Task: estimate the PET-MAD-S 1.6 (machine-learned potential) result for InGa2PSb2 (Cm).
Answer: wavenumber of the lowest-lying optical phonon at the Brillouin zone centre (negative if imaginary) 52.33 1/cm, mean κ_lat (T = 300 K) 12.13 W/m-K and directionally averaged lattice thermal conductivity at 300 K without isotope scattering 12.27 W/m-K

Task: estimate the DFT-PBEsol result for Sr4Ag (Pm-3m, cubic).
Answer: wavenumber of the lowest-lying optical phonon at the Brillouin zone centre (negative if imaginary) 41.27 1/cm, electron-phonon coupling parameter 0.116 and electron mean free path at 300 K 19.74 nm

Task: estimate the rVV10 result for ordered In0.75Ga0.25Se0.5S0.5 (R3m, rhombohedral) (biaxially strained by +2% in the (0001) plane, cell otherwise fixed).
Answer: wavenumber of the lowest-lying optical phonon at the Brillouin zone centre (negative if imaginary) 18.65 1/cm

Q: What does hybrid DFT (HSE06) give for Z-phase TaCrN (+1.5% equibiaxial strain in (001))?
A: The wavenumber of the lowest-lying optical phonon at the Brillouin zone centre (negative if imaginary) is 109.5 1/cm.